HSE06 predicts that interstitial Os in diamond cubic Si [Fd-3m] (charge +1, spin 1/2, about D2d symmetry, nucleus: Si with 4 Si at 2.35 Å, 5.95 Å from the atom with the most spin, mean of 4 alike) (remark: sensitive to the k-mesh; the isotropic part lacks core polarization) has an isotropic ²⁹Si hyperfine coupling a of -7.05 MHz and an axial ²⁹Si hyperfine coupling b (A∥ = a + 2b) of -0.83 MHz.

HSE06 gives a H interstitial defect (H_i) in 4H-silicon carbide [P6_3mc, no. 186] (4H polytype, charge 0, spin 1/2, about C3v symmetry, nucleus: Si with 4 C at 1.89 to 1.91 Å and 1 H at 1.94 Å, 1.94 Å from the atom with the most spin, mean of 3 alike) (remark: this charge is never the stable one; the isotropic part lacks core polarization) an isotropic ²⁹Si hyperfine coupling a of -31.6 MHz and an axial ²⁹Si hyperfine coupling b (A∥ = a + 2b) of 0.66 MHz.